[r2SCAN meta-GGA] ScCu2GaO4 [P-3m1], +3% biaxial strain in the (0001) plane, other dimensions held (remark: doubtful): harmonic mean of the directional hole effective masses = 2.830 m0